Formula, System, Theory, Remark, Result
amorphous HfO2 with 6.7 OH per nm², "reaction ZnEt2 → ZnEt* + Et* (ZnEt2 = diethylzinc), 1.19 nm² cell", rev-vdW-DF2//r²SCAN+rVV10, r2SCAN+rVV10 missed its lab check on barriers; one patch of a glass that a learned potential made, activation energy from the adsorbed state 0.66 eV; TS energy relative to separated reactants -0.09 eV
pristine (100) surface of TiN, "reaction Ru(EtCp)2 → C14H17Ru* + H* (by C-H scission, on the surface's metal atoms; Ru(EtCp)2 = bis(ethylcyclopentadienyl)ruthenium) at a full inhibitor layer of (dimethylamino)dimethyl(octyl)silane (bound by SiMe2(nOct)(NMe2) → SiC12H28N* + ½ H2; 1.1 per nm²), in-plane cell area 1.78 nm²", r²SCAN+rVV10, not checked against measurements; its electronic state is in doubt, activation energy from the adsorbed state 1.80 eV